Simulation summary

Within HSE06-D3(BJ)//r2SCAN+rVV10, the reaction [C2H3O2]* + Ru(chd)(CO)3 → [C2H3O2]Ru(chd)(CO)2* + CO (Ru(chd)(CO)3 = tricarbonyl(1,3-cyclohexadiene)ruthenium) at a full inhibitor layer of acetic acid (bound by AcOH + NH2* → C2H3O2* + NH3; 4.3 per nm²), less one molecule per cell, on amorphous Si3N4, surface groups: 4.3 NH2/nm² + 4.3 NH/nm² (1.16 nm² surface unit cell) (remark: not checked against measurements; its edge-sharing tetrahedra may be unusually reactive; one patch of a glass that a learned potential made; the slab has a lower form) is found to have a reaction energy (from the separated reactants to the adsorbed products) of 0.65 eV. An O atom (neighbours Zn at 1.91 Å (which has 4 O), Zn at 1.93 Å (4 O), Zn at 2.02 Å (3 O), Zn at 2.14 Å (3 O); 2.83 Å from the defect) at an O vacancy (charge 0; the missing O was bonded to 4 Zn; nearest metals Zn at 1.7 Å, Zn at 1.9 Å, Zn at 1.9 Å, Zn at 3.0 Å and In at 3.4 Å) in a-In–Ga–Zn–O with cation ratio In:Ga:Zn = 1:1:4 (broadening of 1 eV, energy axis shifted so the ZnO peak matches experiment) was studied in r2SCAN with half a core hole (remark: such values missed their lab check; a learned potential made the glass), where its onset of the O K-edge absorption (where the cross-section reaches 0.25 Mb) equals 531.37 eV, its centroid of the O K-edge absorption (over 528 to 548 eV) equals 538.72 eV, its peak energy of the O K-edge absorption (1st of 2 peaks) equals 536.1 eV and its peak energy of the O K-edge absorption (2nd of 2 peaks) equals 542.8 eV. Within CCSD(T)//ωB97X-D3(BJ), the gas-phase dissociative electron attachment e⁻ + GaCl2(OMe) → GaCl(OMe)⁻ + Cl (remark: not checked against measurements) is found to have a thermochemical threshold energy at 0 K of 1.54 eV. the transition state in the aqueous oxidation of the Ge-H bond of GeH(GeH3)2-H (a cluster model of germanium) by H2O2 with H3O⁺ (3 further explicit waters, etchant at 1 mol/L, its parts already together, one-step oxidation; at this point: Ge-O forms, H-O forms, Ge-H breaks, O-O breaks and H transfer) was studied in ωB97M-V/SMD//B3LYP-D4, where its Ge-H Wiberg bond order (bond to the leaving group) equals 0.72, its intrinsic atomic orbital charge on the central Ge equals 0.20 e, its intrinsic atomic orbital charge on the leaving H equals -0.01 e and its Ge-O Wiberg bond order (forming bond) equals 0.10. Within PBE0-D3(BJ), the gas-phase reaction Si(vinyl)(NMe2)3 → SiH(NMe2)3 + C2H2 is found to have a magnitude of the transition state's imaginary frequency of 401 cm-1, a C-H distance in the transition state (breaking bond) of 1.302 Å, a Si-C distance in the transition state (breaking bond) of 3.071 Å and a Si-H distance in the transition state (forming bond) of 1.636 Å. the Al3Sc(111) slab with one B atom substituted at the Al site 2.5 Å below its Al/Sc-terminated surface was studied in r2SCAN+rVV10 on rescaled rev-vdW-DF2 geometries (remark: the same calculation in rev-vdW-DF2 missed its lab check on pure metals), where its substitution energy (B taken from gaseous BH3 minus 3/2 H2, Al returned to solid Al) equals 0.99 eV and its segregation energy (from the like site 4.9 Å deep, negative if this site is favored) equals -0.15 eV. Within DD-PBE0 on HSE06 geometries, a pair made of substitutional Ge and Fe at an interstitial site in diamond cubic elemental silicon (No. 227) (charge +1, spin 3/2, about Cs symmetry, nucleus: Si with 4 Si at 2.33 to 2.39 Å and 1 Fe at 2.47 Å, 2.47 Å from the atom with the most spin) (remark: the isotropic part lacks core polarization) is found to have an isotropic ²⁹Si hyperfine coupling a of 4.34 MHz and an axial ²⁹Si hyperfine coupling b (A∥ = a + 2b) of 1.11 MHz. An O atom (bonded to 3 In at 2.05 to 2.15 Å) in a-In–Ga–Zn–O with cation ratio In:Ga:Zn = 2:1:2 (quenched sample no. 3, free of defects) was studied in HSE06 on r2SCAN geometries (remark: such values missed their lab check; a learned potential made the glass), where its quadrupole coupling C_Q of ¹⁷O equals 6.00 MHz.